First-principles data

| compound | symmetry | functional | density [g/cm³] | energy above competing phases [meV/atom] | cohesive energy [eV/atom] | states at Fermi level [per eV per atom] | expt. |
|---|---|---|---|---|---|---|---|
| La3Ni2B2N3 | I4/mmm | r²SCAN | 7.06 | 14 | 5.93 | 0.35 | density 6.942 g/cm³ (tetragonal, calculated from X-ray cell) |